Calculated properties

gas-phase dissociative ionization e⁻ + MgCp(NHMe) → MgCp⁺ + NHMe + 2 e⁻ | B2GP-PLYP-D3(BJ)//ωB97X-D3(BJ) (remark: not checked against measurements) | thermochemical reaction threshold ΔE(0 K) 9.71 eV
gas-phase dissociative ionization e⁻ + MoO2Cl(OtBu) → MoOCl(OtBu)⁺ + O + 2 e⁻ | r²SCAN-D4//ωB97X-D3(BJ) (remark: not checked against measurements) | thermochemical reaction threshold ΔE(0 K) 14.28 eV
gas-phase dissociative electron attachment e⁻ + Si(NH2)(OMe)2 → Si(NH2)(OMe) + OCH3⁻ | CCSD(T)//ωB97X-D3(BJ) (remark: not checked against measurements) | thermochemical reaction threshold ΔE(0 K) 1.27 eV
the gas-phase ion-pair formation e⁻ + SH(NEtMe) → SH⁻ + NEtMe⁺ (rearranged) + e⁻ | r²SCAN-D4//ωB97X-D3(BJ) (remark: not checked against measurements) | thermochemical reaction threshold ΔE(0 K) 5.41 eV